InAlSb2 [P-4m2] / HSE06 / calculated lowest direct bandgap 1.225 eV